## Zr<sub>3</sub>Si<sub>3</sub>N<sub>8</sub> [Pm]
GGA-PBE results
mean distance from the Zr site to its 4 nearest neighbours: 2.054 Å

## O3-NaCoO2 [R-3m], +2% uniaxial strain along [1-100]
GGA-PBEsol results
volume: 9.4 Å³/atom